Calculated properties

Within transition-state theory on ωB97M-V//r2SCAN+rVV10, tricarbonyl(trimethylenemethane)ruthenium adsorbed on a full inhibitor layer of HCOOH (bound by HCOOH + OH* → CHO2* + H2O; 1.4 per nm²), less one molecule per cell, on SiOCH model surface of methylated a-SiO₂ (2.8 Si-CH₃/nm², 1.4 OH/nm²) (supercell area of 1.45 nm²) (remark: not checked against measurements; one patch of a glass that a learned potential made; the slab may have a lower form; with estimated vibrations) is found to have a common logarithm of k_des in s⁻¹ for the molecularly adsorbed species leaving intact at 150 °C of 12.1.